First-principles data

Within DFT (r2SCAN), tetragonal Al3AuPt4La2 (space group P-4m2) is found to have a 5d-projected electron count per Au site in the occupied bands of 9.6, an occupied Au 5d band centre relative to E_F of -4.91 eV, a 3p-projected electron count per Al site in the occupied bands of 2.1 and an occupied Al 3p band centre relative to E_F of -3.46 eV.

Ag8Zn3Ga2 (space group C2/m) was studied in DFT (r2SCAN), where its density of states at the Fermi level equals 0.26 per eV per atom.

orthorhombic Al3Cu2PdZrHf2 (space group Amm2) was studied in DFT (r2SCAN), where its Fermi-level DOS projected onto Hf 5d orbitals (per eV per Hf atom) equals 0.69, its Fermi-level DOS projected onto Zr 4d orbitals (per eV per Zr atom) equals 0.76, its Fermi-level DOS projected onto Pd 4d orbitals (per eV per Pd atom) equals 0.10, its Fermi-level DOS projected onto Cu 3d orbitals (per eV per Cu atom) equals 0.15 and its Fermi-level DOS projected onto Al 3p orbitals (per eV per Al atom) equals 0.20.

monoclinic SiTe2 (silicon ditelluride) (space group P21/c) was studied in r²SCAN+rVV10, where its CBM effective mass equals 0.47 m₀.